Computed values

crystal	symmetry	case	functional	remark	result
W5Mo	#123	(110) facet, 4.5 Å film	r²SCAN	doubtful	electronic DOS in a window of about ±0.2 eV centered on the Fermi energy 0.845 states/eV per atom
Sr2Cu6As5	I4/mmm	neutral Cu-on-As antisite (site 2 of 3), 26-atom cell, from the pure elements	r2SCAN+SOC	doubtful: it includes the strain energy of another functional's geometry	energy of formation 0.86 eV
Ag3AuSe2	#155	cadmium dopant on a gold site, 1 in 4	HSE	-	energy of substitution 0.54 eV
Hf3N	#167	(10-10) facet, 8.0 Å film	GGA-PBEsol	-	electronic DOS in a window of about ±0.2 eV centered on the Fermi energy 0.797 states/eV per atom
ScRu4Sn6	#121	(001) facet, 9.8 Å film	HSE	-	electron work function 4.80 eV
Cs2Te3	#71	(100) facet, 8.8 Å film	HSE	-	theoretical band gap E_g 1.28 eV
Ga5PAs2Sb2	#119	(100) facet, 8.2 Å film	GGA-PBEsol	-	electron affinity (EA) 4.15 eV
BaCaAg2SeTeF2	#44	-	r²SCAN	doubtful	harmonic average of the effective mass of holes over crystal directions 0.554 m0
Co2Pd6Ni	#69	(100) facet, 5.7 Å film	HSE	doubtful: it includes the strain energy of another functional's geometry	E_surf 1.48 J/m^2
MnRuBi4	#10	-	v2-sregTM	-	theoretical band gap E_g 0.00 eV
Cs4KCuBi2	#166	-	GGA-PBEsol	-	V/N 43.9 Å3/atom
PtTe5	Cmmm	-	GGA-PBEsol	-	theoretical band gap E_g 0.00 eV
BiAs3Se6	#11	(010) facet, 3.8 Å film	GGA-PBEsol	-	mean nearest-neighbor separation 2.441 Å; z_max − z_min of the slab's atomic positions 2.750 Å; shortest interatomic distance 2.385 Å
Ta2VFe	#123	(110) facet, 8.7 Å film	HSE	-	theoretical band gap E_g 0.00 eV
Mo5Ge3C	#193	nitrogen dopant on a carbon site, 1 in 4	r²SCAN	-	cell parameter a 7.420 Å; lattice parameter c 5.291 Å; ⟨d⟩ from the doped site to its 6 NNs 2.131 Å; volume change per atom -0.086 %
ordered NbAs0.25P0.75	#8	neutral arsenic-on-phosphorus antisite (site 5 of 6), 32-atom cell	r²SCAN	-	electronic DOS in a window of about ±0.4 eV centered on the Fermi energy 0.242 states/eV per atom
delafossite ScCuO2	R-3m	Rh substituting for Cu, 1 in 13	r2SCAN+D3(BJ)-ATM	-	energy of substitution 2.08 eV
Ta2NbVO10	#38	neutral oxygen vacancy defect (site 1 of 6), 28-atom cell	HSE	-	max. displacement of host atoms 0.566 Å
Li2IrI6	#162	-	HSE06+D3(BJ)	-	heat of formation -0.96 eV/atom
MgRh2Al	#123	-	PET-OMAD-S (machine-learned potential)	-	minimum optical phonon frequency ω_min at the Γ point (imaginary modes negative) 135.6 cm^-1
ordered Zr0.5Ti0.5C	#166	(11-20) facet, 4.8 Å film	r²SCAN	doubtful	electronic DOS in a window of about ±0.2 eV centered on the Fermi energy 0.476 states/eV per atom
Ti2TaMo2	#166	(0001) facet, 9.2 Å film	GGA-PBEsol	-	electronic DOS in a window of about ±0.2 eV centered on the Fermi energy 1.279 states/eV per atom
BaCa2Au2	#36	(010) facet, 14.6 Å film	HSE	doubtful: it includes the strain energy of another functional's geometry	E_surf 0.47 J/m^2
CaAg4ZnGa2	#166	-	GGA-PBEsol	-	minimum optical phonon frequency ω_min at the Γ point (imaginary modes negative) 40.41 cm^-1
TiMo2Ge6	C222	neutral Ti-on-Ge antisite (next to 5 Ge, 2 Mo and 3 Ti), 36-atom cell, from the pure elements	r2SCAN+SOC	doubtful: it includes the strain energy of another functional's geometry	energy of formation -0.37 eV
Pd2AuCu2	#12	-	GGA-PBEsol	without LO-TO splitting	top zone-centre optical mode 219 cm^-1
RuCo2Cu	#123	-	MS0	-	electronic DOS in a window of about ±0.4 eV centered on the Fermi energy 0.589 states/eV per atom; spin polarisation in the vicinity of the Fermi level -4.14 %; maximum spin magnetic moment on a single atom 2.076 Bohr magnetons
Zr4As3	I-43d	neutral Zr interstitial, 28-atom cell, Zr-rich	HSE	doubtful: it includes the strain energy of another functional's geometry	energy of formation 4.83 eV
wolframite-type MgMoO4	-	(110) facet, 3.6 Å film	r²SCAN	-	IP 7.25 eV
Ga3Al2BAs6	#5	neutral aluminum vacancy defect (site 1 of 2), 72-atom cell	r²SCAN	-	average nearest-neighbor outward relaxation at the defect site -0.203 Å; max. displacement of host atoms 0.273 Å
CaTlSbCl6	#149	(11-20) facet, 7.0 Å film	HSE	-	mean nearest-neighbor separation 2.576 Å; z_max − z_min of the slab's atomic positions 6.752 Å; shortest interatomic distance 2.411 Å
MnNi6Sb	P-6m2	Pd substituting for Ni (site 2 of 2), 1 in 18	GGA-PBEsol	not the ground state	energy of substitution 0.06 eV